Simulation summary

Q: What does SevenNet-0 (machine-learned potential) give for RuInF6 (space group R-3m, No. 166) (remark: not the ground state)?
A: The E_f is -1.79 eV/atom.

Task: estimate the mTASK result for Be2Zn3S5 (space group R3m, No. 160) (on the lattice of Be2Zn3Se5).
Answer: effective mass of electrons 0.32 m0